DFT results

B1 yttrium(III) nitride was studied in r²SCAN, where its D_calc equals 5.83 g cm⁻³ and its cohesive energy of the solid equals 6.41 eV atom⁻¹. Experiment gives it a density of 5.87 g/cm³ (cubic) and a cohesive energy of 1197 kJ/mol (heats of formation).
Within r²SCAN, OsThSi3 (I4mm, No. 107) is found to have a D_calc of 9.40 g cm⁻³, an energy above the convex hull of competing phases of -30 meV atom⁻¹, a cohesive energy of the solid of 6.28 eV atom⁻¹ and a D(EF) of 0.29 per eV per atom.
Within r²SCAN, Ir2LiO6 (P321, No. 150) is found to have a D_calc of 9.30 g cm⁻³, an energy above the convex hull of competing phases of 36 meV atom⁻¹, a cohesive energy of the solid of 4.66 eV atom⁻¹ and a D(EF) of 0.59 per eV per atom.
Within r²SCAN, galena (PbS) (Fm-3m) is found to have a D_calc of 7.45 g cm⁻³, an energy above the convex hull of competing phases of -366 meV atom⁻¹ and a cohesive energy of the solid of 3.54 eV atom⁻¹. As measured, it has a density of 7.5 g/cm³ (300 K) and a cohesive energy of 574.2 kJ/mol, or 2.976 eV per atom (298.15 K, atomisation enthalpy at 298 K).
Within r²SCAN, RhZr6Te2 (P-62m, No. 189) is found to have a D_calc of 7.69 g cm⁻³, an energy above the convex hull of competing phases of -39 meV atom⁻¹, a cohesive energy of the solid of 5.63 eV atom⁻¹ and a D(EF) of 0.60 per eV per atom.
W2CoB2 (Immm) was studied in GGA-PBEsol, where its D_calc equals 14.76 g cm⁻³, its energy above the convex hull of competing phases equals -18 meV atom⁻¹ and its D(EF) equals 0.47 per eV per atom.
Within revTPSS, Zn6Ni6Ce (Immm, No. 71) is found to have a D_calc of 8.70 g cm⁻³ and a D(EF) of 0.57 per eV per atom.
barium hypomanganate (Ba3Mn2O8) (R-3m, No. 166) was studied in r²SCAN, where its D_calc equals 5.34 g cm⁻³, its energy above the convex hull of competing phases equals -62 meV atom⁻¹ and its cohesive energy of the solid equals 5.28 eV atom⁻¹. When it is measured, the density is 5.25 g/cm³.